compound & symmetry & theory & real part ε$_{1}$ of the complex permittivity for 633 nm light & imaginary relative permittivity (2nk) at 633 nm \\
\hline
LaNi$_{5}$Sn$_{2}$ & Immm & r2SCAN meta-GGA & -4.6 & 13 \\
MgCu$_{2}$Zn$_{4}$ & I4/mmm & r2SCAN meta-GGA & -22 & 21 \\